WSe2 grown in a hydrogen ambient (10^−3.5 bar, 600 °C, anion share 1) with As at a doping level of 10^17.1 cm⁻³ and given a post-growth anneal at 425 °C by VASP (PBEsol) (remark: an upper limit) -> log10 of the compensating charge density in e/cm³ 12
ZnO, doped with 10^16.5 cm⁻³ Li, grown at 800 °C with anion share 1 and 10^−1 bar of hydrogen, annealed at 750 °C by our DFT code (r²SCAN) (remark: hydrogen from H2 or its compound with the anion, whichever gives it the lower chemical potential; an upper limit) -> log10 of the compensating charge density in e/cm³ 12
WS2:Ta (N_Ta = 10^20.5 cm⁻³, T_growth = 1100 °C, anion share = 0.8) by VASP (PBEsol) (remark: an upper limit) -> log10 of the compensating charge density in e/cm³ 12
GaSb:Cd (N_Cd = 10^19 cm⁻³, T_growth = 400 °C, anion share = 0.65) by HSE (33% exact exchange) defect energies in mass action (remark: an upper limit) -> log10 of the compensating charge density in e/cm³ 12
10^17.8 cm⁻³ Al-doped 4H-SiC from growth at 1400 °C and anion share 1 by our DFT code (r²SCAN) (remark: an upper limit) -> log10 of the compensating charge density in e/cm³ 12
ZnTe:P (N_P = 10^16.9 cm⁻³, T_growth = 400 °C, anion share = 0.3) by VASP (PBEsol) (remark: an upper limit) -> log10 of the compensating charge density in e/cm³ 12
Cu2O:Na (N_Na = 10^18 cm⁻³, T_growth = 900 °C, anion share = 0.4) by our DFT code (r²SCAN) -> log10 of the compensating charge density in e/cm³ 16.23
4H-SiC with aluminum and germanium doping concentrations of 10^18.3 and 10^19 cm^-3, respectively, grown at 1350 °C, an anion share of 1 and a hydrogen pressure of 10^−1 bar by our DFT code (r²SCAN) (remark: hydrogen from H2 or its compound with the anion, whichever gives it the lower chemical potential; an upper limit) -> log10 of the compensating charge density in e/cm³ 12